Calculated properties

According to optB88-vdW, LaHfNO2 (Imma) (at 2.5 GPa) (remark: doubtful: it includes the strain energy of another functional's geometry) has an enthalpy difference with respect to the Pmma structure of -60.55 meV/atom.

According to LDA, NaHg (Pmma) (at 4 GPa, started as Cmcm) (remark: doubtful: it includes the strain energy of another functional's geometry) has an enthalpy difference with respect to the Pmma structure of 4.590 meV/atom.